We ran LAK on r2SCAN geometries on an O atom (bonded to 3 Ga; 3.74 Å from the defect) at interstitial H (charge +1; as a hydroxyl; nearest metals Ga at 2.4 Å, In at 2.8 Å, Ga at 2.8 Å, In at 3.0 Å and Ga at 3.1 Å) in amorphous In-Ga mixed oxide with a molar In-to-Ga ratio of 1:2 (remark: such values missed their lab check; a learned potential made the glass) and found that its quadrupole coupling C_Q of ¹⁷O is 5.78 MHz.

We ran DFT-r2SCAN on an O atom (bonded to 2 In and 2 Zn; 2.77 Å from the defect) at an O vacancy (charge +2; the missing O was bonded to 1 In and 4 Zn; nearest metals Zn at 2.0 Å, Zn at 2.1 Å, Zn at 2.3 Å, In at 2.4 Å and Zn at 3.0 Å) in amorphous In-Zn mixed oxide with a molar In-to-Zn ratio of 1:3 (remark: such values missed their lab check; a learned potential made the glass; includes a lasting rearrangement of the glass) and found that its quadrupole coupling C_Q of ¹⁷O is 2.80 MHz and its field-gradient asymmetry η is 0.53.

We ran HSE06 on r2SCAN geometries on an O atom (bonded to 3 In at 2.05 to 2.16 Å) in amorphous In-Ga-Zn oxide (In:Ga:Zn = 2:3:1) (defect-free, quenched sample 5) (remark: such values missed their lab check; a learned potential made the glass) and found that its quadrupole coupling C_Q of ¹⁷O is 4.31 MHz.

We ran LAK on r2SCAN geometries on an O atom (bonded to 1 In and 3 Zn; 2.40 Å from the defect) at an O vacancy (charge 0; the missing O was bonded to 2 In and 2 Zn; nearest metals In at 1.4 Å, Zn at 1.7 Å, In at 2.6 Å, Zn at 2.7 Å and Zn at 3.0 Å) in amorphous In-Zn mixed oxide with a molar In-to-Zn ratio of 1:1 (remark: such values missed their lab check; a learned potential made the glass; it may ionize in a larger cell) and found that its quadrupole coupling C_Q of ¹⁷O is 1.19 MHz.

When an O atom (bonded to 1 In and 2 Ga at 1.92 to 2.20 Å) in amorphous mixed oxide of indium, gallium and zinc in the atomic proportions 1:4:1 (quenched sample no. 4, free of defects) is calculated with DFT-r2SCAN (remark: such values missed their lab check; a learned potential made the glass), the quadrupole coupling C_Q of ¹⁷O is 3.29 MHz and the field-gradient asymmetry η is 0.71.

When an O atom (bonded to 2 Ga and 2 Zn; 2.84 Å from the defect) at an O vacancy (charge 0; the missing O was bonded to 3 Ga; nearest metals Ga at 1.5 Å, Ga at 1.9 Å, Ga at 2.2 Å, Ga at 3.1 Å and Zn at 3.4 Å) in amorphous Ga-Zn mixed oxide with a molar Ga-to-Zn ratio of 2:1 is calculated with HSE06 on r2SCAN geometries (remark: such values missed their lab check; a learned potential made the glass; includes a lasting rearrangement of the glass), the quadrupole coupling C_Q of ¹⁷O is 2.99 MHz.

We ran DFT-r2SCAN on an O atom (bonded to 4 Zn; 3.27 Å from the defect) at interstitial H (charge +1; as a hydroxyl; nearest metals Zn at 2.5 Å, Ga at 2.5 Å, Zn at 2.5 Å, Zn at 2.6 Å and Zn at 2.7 Å) in amorphous Ga-Zn mixed oxide with a molar Ga-to-Zn ratio of 1:5 (remark: such values missed their lab check; a learned potential made the glass) and found that its quadrupole coupling C_Q of ¹⁷O is 1.54 MHz and its field-gradient asymmetry η is 0.19.

When an O atom (bonded to 4 In; 3.36 Å from the defect) at interstitial H (charge -1; as a hydroxyl; nearest metals In at 2.5 Å, In at 2.5 Å, In at 2.6 Å, In at 2.9 Å and In at 2.9 Å) in amorphous In-Zn mixed oxide with a molar In-to-Zn ratio of 5:1 is calculated with HSE06 on r2SCAN geometries (remark: such values missed their lab check; a learned potential made the glass; the structure isn't a minimum in HSE06; it may ionize in a larger cell; metals trap two of the electrons, and in HSE06 such forms are almost never as stable as charge +1; includes a lasting rearrangement of the glass), the quadrupole coupling C_Q of ¹⁷O is 2.73 MHz.